Rb₄ZnP₂ (R3̄m, #166) by B3LYP -> calculated band gap 1.86 eV